Simulation summary

Q: What does PBEsol give for the (110) surface of AlGaInPSb₂ (C222₁) (5.7 Å thick film)?
A: The ionization energy is 4.43 eV.

Q: What does HSE06 give for the (010) surface of LuTaO4 (Pc) (10.1 Å film)?
A: The ionization energy is 8.43 eV.

Q: What does LDA give for a 2D sheet of CdCl₆Ti?
A: The ionization energy is 7.95 eV.

Task: estimate the r2SCAN+rVV10+SOC result for a 2D sheet of F₄GeSn (P2₁) (thickness of 2 layers).
Answer: ionization energy 6.64 eV

Q: What does PBE give for the (100) surface of BrClTi (P4/nmm) (4.6 Å thick film)?
A: The ionization energy is 3.53 eV.

Q: What does PBEsol give for a (001) film of YbTe (about 12 Å thick) (remark: 4f levels left out)?
A: The ionization energy is 4.77 eV.

Measurements on O2Ti (phase not stated) find an ionisation energy of 7.3 eV.
Task: estimate the PBEsol result for the (010) surface of O₂Ti-II (Pbcn) (5.5 Å thick film).
Answer: ionization energy 7.40 eV

Q: What does PBE give for a slab cut parallel to the (112̄0) plane of AlGaN₂ (ca. 8 Å thick, outermost gallium exchanged for scandium)?
A: The ionization energy is 4.32 eV.